DD-PBE0 on HSE06 geometries run on diamond cubic elemental silicon, Ti at an interstitial site, charge 0, spin 1, about C3v symmetry, nucleus: Si with 4 Si at 2.35 to 2.42 Å and 1 Ti at 2.75 Å, 2.75 Å from the atom with the most spin, mean of 3 alike (remark: the ground state is unsure; the isotropic part lacks core polarization) finished: A_iso(²⁹Si) = -0.27 MHz, axial spin-dipolar term b of the ²⁹Si A-tensor (A∥ = a_iso + 2b) = -4.95 MHz
HSE06 run on monoclinic BiSbTe3 (P2/m, No. 10), Se incorporated on the Te sublattice, ordered alloy, 1e, local environment 2Sb+4Bi, average bond 3.23 Å (remark: this method missed its lab check) finished: only thermodynamically stable charge state = 0.00 e
transition-state theory on ωB97M-V//r2SCAN+rVV10 run on hydroxylated α-Al2O3(0001) with 15.3 bridging OH/nm², reaction (O)2AlMe* + H2O → (O)2Al(OH)* + CH4 (co-reactant's ligand exchange; following O-H* + AlMe3 → O-AlMe2* + CH4 and then O-H* + O-AlMe2* → (O)2AlMe* + CH4; the grafted Al is bonded to two O and one OH of the surface), periodic surface cell, 1.37 nm² (remark: r2SCAN+rVV10 missed its lab check on barriers) finished: log10 r (r in s⁻¹ per free site), from the gas phase at 1 Torr and 100 °C = -6.5, log10 r (r in s⁻¹ per free site), from the gas phase at 1 Torr and 200 °C = -4.8, log10 r (r in s⁻¹ per free site), from the gas phase at 1 Torr and 300 °C = -3.7, log10 r (r in s⁻¹ per free site), from the gas phase at 1 Torr and 400 °C = -2.8, log10(k/s⁻¹) from the adsorbed state at 100 °C = -3.7, log10(k/s⁻¹) from the adsorbed state at 200 °C = -0.4
rev-vdW-DF2//r2SCAN+rVV10 run on initially bare GaAs(110), after adsorbing 5.9 H per nm², reaction 1/2 H2(g) → H(surface), 1.35 nm² cell (remark: r2SCAN+rVV10 missed its lab check on metals) finished: average reaction energy from zero to this coverage = -0.05 eV, coverage-averaged reaction energy, 4.4 nm⁻² → this coverage = -0.03 eV
r2SCAN+rVV10 with HSE06 band edges run on monoclinic diarsenic triselenide (P2_1/c, No. 14), Ni incorporated on the As sublattice, 4e site, 3 × Se at avg. 2.42 Å, most favorable growth limit for this defect, Δμ(Ni) = -0.76 eV, Δμ(As) = -0.11 eV vs. the elements (remark: not checked against measurements) finished: formation energy at the VBM for charge state +3 = 1.63 eV, formation energy at the VBM for charge state +1 = 1.31 eV, formation energy at the VBM for charge state 0 = 1.53 eV, formation energy at the VBM for charge state -1 = 2.27 eV, formation energy at the VBM for charge state -2 = 4.26 eV, formation energy at the VBM for charge state -3 = 6.06 eV
HSE06 run on monoclinic ZrO2 (P21/c), Cr on Zr's site, charge 0, spin 1, about C1 symmetry, nucleus: O with 3 Zr at 2.06 to 2.15 Å, 2.8 Å from the atom with the most spin finished: principal component of A(¹⁷O) with the smallest absolute value = -1.22 MHz, ¹⁷O principal hyperfine coupling constant (middle by magnitude) = -1.46 MHz, ¹⁷O principal hyperfine coupling constant (largest in magnitude) = -4.59 MHz, core correction A_1c to the ¹⁷O Fermi-contact hyperfine coupling = 0.43 MHz
r2SCAN ΔSCF on r2SCAN+rVV10 geometries run on β-Si3N4 (0001) facet functionalized with NH2 at 6.0/nm² and NH at 6.0/nm², N atom (in BClH3N2; bonded to H, B and N) of the adsorbed product of the step N-BCl2* + N2H4 → N-BCl(NHNH2)* + HCl (earlier: BCl3 binds at N-H and loses Cl as HCl), θ = 0.67 nm⁻² (remark: not checked against measurements; the product may have lower forms) finished: BE(N 1s) − BE(N 1s, N bonded to 2 H and N in N2H4 gas) = -2.52 eV, initial-state N 1s CLS vs. N with 2 H and one N as nearest neighbors in N2H4 vapor = -0.57 eV, final-state contribution to the N 1s core-level shift relative to N bonded to 2 H and N in gas-phase N2H4 = -1.95 eV
r2SCAN + T-matrix and Boltzmann transport run on rhombohedral ZnInGaO4 (IGZO) (R3m, No. 160), Mn incorporated on the Ga sublattice, charge-neutral defect with 4 unpaired electrons, ordered configuration, averaged over crystal directions (remark: this method missed its lab check; leaves out scattering by the defect's spin or reorientation; the real, disordered material conducts heat much less well) finished: phonon thermal conductivity at room temperature and a defect density of 1 × 10¹⁷ cm⁻³ = 24.0 W/m·K, κ_ph (T = 300 K, n_def = 1 × 10¹⁸ cm⁻³) = 24.0 W/m·K, κ_L at room temperature with 1 × 10¹⁹ defects/cm³ = 23.9 W/m·K, phononic thermal conductivity at room temperature with 1 × 10²⁰ defects per cubic centimeter = 23.3 W/m·K, phononic thermal conductivity at room temperature with 1 × 10²¹ defects per cubic centimetre = 20.0 W/m·K
r²SCAN run on hexagonal VN (vanadium(III) nitride) (P-6m2, No. 187), added Mo atom, on a V site, having kicked out the V atom finished: Bader charge on Mo = 1.46 e, Mo site moment, m(Mo) = 0 μ_B, relaxation volume = 22.4 Å^3, closest Mo-N contact = 2.06 Å, closest Mo-V contact = 2.66 Å
HSE06 run on ZrSiO4 (I41/amd), Ti on Si's site (remark: less sure for a partly filled d or f shell; a charge may not be stable; the carriers may be the host's own; the host's gap may be too narrow; this method missed its lab check) finished: (2+/0) defect level above the top of the valence band = 0.15 eV, (2+/0) defect level below the bottom of the conduction band = 6.31 eV
HSE06 run on cubic MgZn3Se4 (P-43m, No. 215), C incorporated on the Se sublattice, ordered compound, μ_i set to the pure elements (remark: not checked against measurements) finished: defect formation energy with E_F halfway between the VBM and CBM = 5.88 eV, ground-state defect charge for E_F − E_V = E_g/2 = -1 e, formation energy at the VBM for charge state +3 = 5.38 eV, formation energy at the VBM for charge state +1 = 5.85 eV, formation energy at the VBM for charge state 0 = 6.51 eV, formation energy at the VBM for charge state -1 = 7.20 eV
HSE06 on r2SCAN+rVV10 geometries run on antipolar orthorhombic Pbca ZrO2 with a cerium cation fraction of 6.25%, epitaxially strained to the (001) plane of the polar phase at +3% biaxial strain, in its own lowest-energy orientation, single Zr30Ce2O64 SQS (remark: not checked against measurements) finished: computed band gap (counting any defect levels) = 3.95 eV
ωB97M-V//r2SCAN+rVV10 run on O2 adsorbate on bixbyite In2O3(111) bearing 10.1 F per nm² from fluorination, not dissociated, surface concentration 0.56E14 cm-2 (remark: not checked against measurements; one of several forms of this termination) finished: adsorption energy, negative when adsorption is favourable = -0.26 eV
r²SCAN run on single free-standing layer of hexagonal BN, one impact of a neutral 5 eV F atom, incident along the normal, on a line that passes 0.71 Å from B at the top and 0.73 Å from N at the top, slab at 0 K, at the moment of the greatest force on the projectile (remark: not checked against measurements; one trajectory, not a mean) finished: potential energy relative to the slab at rest and the projectile at infinity = 2.25 eV
LAK on r2SCAN geometries run on amorphous Ga2O3, O atom (bonded to 3 Ga at 1.84 to 2.03 Å), defect-free, quenched sample 5 (remark: such values missed their lab check; a learned potential made the glass) finished: ¹⁷O quadrupolar coupling constant C_Q = 5.33 MHz
ωB97M-V//r2SCAN+rVV10 run on CF2 on the clean SrO-terminated tetragonal SrTiO3(001) surface, not dissociated, surface concentration 0.83E14 cm-2 (remark: not checked against measurements; partly dissociated, with a bond stretched by over 18%; the real surface's reconstruction is left out; at best metastable, as a reacted form is lower in r2SCAN+rVV10) finished: adsorption energy, negative when adsorption is favourable = -2.88 eV